Simulation summary

We ran VASP (PBEsol) on ZnO, doped with 10^15.5 cm⁻³ Li, grown at 950 °C with anion share 1 and 10^0 bar of hydrogen, annealed at 950 °C (remark: hydrogen from H2 or its compound with the anion, whichever gives it the lower chemical potential) and found that its Fermi level at 300 K is 0.268 eV, its log10 of the solubility per cm³ is 21.05 and its supersaturation is -1.83 eV. We ran our DFT code (r²SCAN) on GeO2, doped with 10^18.3 cm⁻³ Ga, grown at 700 °C with anion share 0.9 and 10^0 bar of hydrogen (remark: hydrogen from H2 or its compound with the anion, whichever gives it the lower chemical potential) and found that its Fermi level at 300 K is 0.105 eV, its acceptor level is 0.112 eV, its log10 of the compensating charge per cm³ is 15.56 and its supersaturation is -0.438 eV. When a crystal of GaN with magnesium doping of 10^15 per cm³, thermally annealed at 1000 °C following 1000 °C growth at anion share 1 under hydrogen at 10^0 bar is calculated with our DFT code (r²SCAN) (remark: hydrogen from H2 or its compound with the anion, whichever gives it the lower chemical potential), the Fermi level at 300 K is 0.298 eV and the acceptor level is 0.218 eV.